| Crystal | Case | Functional | Remark | Molecular adsorption energy (negative if bound) [eV] |
|---|---|---|---|---|
| amorphous SiO2 with 4.1 OH per nm² | bis(ethylcyclopentadienyl)ruthenium adsorbed on a full inhibitor layer of acetylacetone (enol) (bound by Hacac → C5H7O2* + H*; 0.7 per nm²), 1.45 nm² cell | r²SCAN+rVV10 | not checked against measurements; one patch of a glass that a learned potential made; the slab has a lower form | -1.05 |